Calculated properties

compound & case & functional & remark & result \\
\hline
a-InGaO (In:Ga = 2:1) & O atom (bonded to 3 In and 1 Ga; 2.44 Å from the defect) at an O vacancy holding two H (charge 0; as two H on metals; the missing O was bonded to 1 In and 2 Ga; nearest metals Ga at 2.0 Å, Ga at 2.1 Å, In at 2.4 Å, In at 2.9 Å and Ga at 3.6 Å) & HSE06 on r2SCAN geometries & such values missed their lab check; a learned potential made the glass; the sign means little, as η is near 1 & quadrupole coupling C_Q of ¹⁷O 3.55 MHz \\
a-GaZnO (Ga:Zn = 5:1) & O atom (bonded to 2 Ga and 1 Zn; 3.57 Å from the defect) at an O vacancy holding two H (charge +2; as one H on metal and a hydroxyl; the missing O was bonded to 3 Ga; nearest metals Ga at 1.9 Å, Ga at 2.0 Å, Ga at 2.1 Å, Zn at 3.0 Å and Ga at 3.1 Å) & LAK on r2SCAN geometries & such values missed their lab check; a learned potential made the glass & quadrupole coupling C_Q of ¹⁷O 5.33 MHz \\
a-In–Ga–Zn–O with cation ratio In:Ga:Zn = 2:1:3 & O atom (bonded to 2 In and 2 Zn; 3.04 Å from the defect) at an O vacancy (charge +2; the missing O was bonded to 2 In and 1 Zn; nearest metals In at 2.3 Å, In at 2.5 Å, Zn at 2.8 Å, Ga at 2.9 Å and Ga at 3.0 Å) & HSE06 on r2SCAN geometries & such values missed their lab check; a learned potential made the glass & quadrupole coupling C_Q of ¹⁷O 4.09 MHz \\
a-In–Ga–Zn–O with cation ratio In:Ga:Zn = 2:3:1 & O atom (bonded to 2 In, 1 Ga and 1 Zn; 2.44 Å from the defect) at an O vacancy with one H 5.5 Å away (charge +1; as H on metal; the missing O was bonded to 1 In and 2 Ga; the metals nearest to the vacant site are Ga at 1.8 Å, Ga at 2.1 Å, In at 2.3 Å, Ga at 2.8 Å and Ga at 3.3 Å) & DFT-r2SCAN & such values missed their lab check; a learned potential made the glass & quadrupole coupling C_Q of ¹⁷O -1.38 MHz; field-gradient asymmetry η 0.12 \\
a-InZnO (In:Zn = 2:1) & O atom (bonded to 2 In and 2 Zn; 2.64 Å from the defect) at an O vacancy holding one H (charge +1; as H on metal; the missing O was bonded to 3 In; nearest metals In at 2.0 Å, In at 2.3 Å, In at 2.4 Å, In at 3.1 Å and In at 3.2 Å) & LAK on r2SCAN geometries & such values missed their lab check; a learned potential made the glass; the structure isn't a minimum in HSE06 & quadrupole coupling C_Q of ¹⁷O -2.34 MHz \\
amorphous In-Ga oxide (In:Ga = 3:1) & O atom (bonded to 2 In and 1 Ga; 3.75 Å from the defect) at an O vacancy (charge +2; the missing O was bonded to 3 In and 1 Ga; nearest metals In at 1.9 Å, In at 2.2 Å, Ga at 2.4 Å, In at 2.6 Å and In at 3.3 Å) & DFT-r2SCAN & such values missed their lab check; a learned potential made the glass & quadrupole coupling C_Q of ¹⁷O 4.48 MHz; field-gradient asymmetry η 0.20 \\
amorphous In-Ga-Zn oxide (In:Ga:Zn = 1:1:2) & O atom (bonded to 2 In and 2 Zn; 3.03 Å from the defect) at an O vacancy (charge +2; the missing O was bonded to 2 In and 2 Zn; nearest metals Zn at 1.8 Å, In at 2.3 Å, In at 2.3 Å, Zn at 2.8 Å and Ga at 3.3 Å) & DFT-r2SCAN & such values missed their lab check; a learned potential made the glass & quadrupole coupling C_Q of ¹⁷O -2.64 MHz; field-gradient asymmetry η 0.62 \\
a-GaZnO (Ga:Zn = 1:2) & O atom (bonded to 1 Ga and 2 Zn; 3.81 Å from the defect) at an O vacancy holding two H (charge 0; as two H on metals; the missing O was bonded to 1 Ga and 3 Zn; nearest metals Ga at 1.8 Å, Zn at 2.1 Å, Zn at 2.2 Å, Zn at 3.1 Å and Zn at 3.2 Å) & DFT-r2SCAN & such values missed their lab check; a learned potential made the glass; includes a lasting rearrangement of the glass & quadrupole coupling C_Q of ¹⁷O 4.22 MHz; field-gradient asymmetry η 0.87 \\
amorphous In-Ga oxide (In:Ga = 1:1) & O atom (bonded to 2 In and 1 Ga at 1.86 to 2.18 Å), defect-free, quenched sample 5 & HSE06 on r2SCAN geometries & such values missed their lab check; a learned potential made the glass & quadrupole coupling C_Q of ¹⁷O 5.72 MHz \\
amorphous Ga-Zn oxide (Ga:Zn = 1:5) & O atom (bonded to 1 Ga and 3 Zn; 2.77 Å from the defect) at an O vacancy (charge 0; the missing O was bonded to 5 Zn; nearest metals Zn at 1.9 Å, Zn at 2.0 Å, Zn at 2.1 Å, Zn at 2.4 Å and Zn at 2.6 Å) & HSE06 on r2SCAN geometries & such values missed their lab check; a learned potential made the glass & quadrupole coupling C_Q of ¹⁷O -3.52 MHz \\
a-InZnO (In:Zn = 5:1) & O atom (bonded to 2 In and 2 Zn at 2.02 to 2.36 Å), defect-free, melt-quenched sample 6 & DFT-r2SCAN & such values missed their lab check; a learned potential made the glass; the sign means little, as η is near 1 & quadrupole coupling C_Q of ¹⁷O 3.21 MHz; field-gradient asymmetry η 0.96 \\
a-InGaO (In:Ga = 1:2) & O atom (neighbours Ga at 1.88 Å (which has 5 O), In at 2.16 Å (5 O), In at 2.20 Å (5 O), Ga at 2.20 Å (5 O); 1.39 Å from the defect) at an O vacancy (charge 0; the missing O was bonded to 2 In and 2 Ga; nearest metals In at 1.8 Å, Ga at 2.1 Å, Ga at 2.1 Å, In at 2.6 Å and Ga at 3.3 Å) & LAK on r2SCAN geometries & such values missed their lab check; a learned potential made the glass; the sign means little, as η is near 1 & quadrupole coupling C_Q of ¹⁷O 1.60 MHz; field-gradient asymmetry η 0.96 \\